First-principles data

The F_i–P_Si pair in 4H-silicon carbide (4H polytype, charge +1, spin 1/2, on the quasi-cubic site of Si, about C1 symmetry, nucleus: Si with 4 C at 1.83 to 1.88 Å, 1.83 Å from the atom with the most spin) was studied in HSE06 (remark: this charge is never the stable one), where its local spin population from Voronoi analysis equals 0.013 electrons, its s-orbital spin population in the atom's PAW sphere equals -0.004 electrons, its local p-channel spin population (PAW-sphere projection) equals -0.009 electrons and its d-projected spin magnetization within the atom's PAW sphere equals 0.015 electrons.
The ligand transfer O* + TaF5 → O-TaF4* + F*, which hands F to a top Hf atom (originally bonded to 6 O) on unmodified (-111) face of monoclinic-phase HfO2 (1.31 nm² slab cell) was studied in HSE06-D3(BJ)//r²SCAN+rVV10 (remark: not checked against measurements; the ligand ends on another atom), where its energy change of reaction from isolated reactants to product, best site found equals -3.68 eV.
Within PBEsol ΔSCF on r²SCAN+rVV10 geometries, a C atom (bonded to H and 2 C; one of 5 alike) of intact adsorbed aniline on pristine anatase TiO2(101) (surface concentration Γ = 0.86 nm⁻²) is found to have a binding energy Eb of the carbon 1s level with respect to the vacuum level of the surface without adsorbates (calibrated to one measured line) of 290.04 eV.
An ordered monolayer of the silanetriol C6H3F5O3Si (O-H* + R-Si(OH)3 → O-Si(OH)2R* + H2O, R = pentafluorophenyl) on α-SiO2(0001) (quartz) bearing 9.7 geminal Si-OH groups per nm² (surface density 2.44 molecules per nm², 1 in each cell) was studied in rev-vdW-DF2 (remark: this kind of calculation missed its lab check; such tilts were far too large; the silanes aren't cross-linked), where its θ_tilt of the chains (vs surface normal) equals 51 degrees.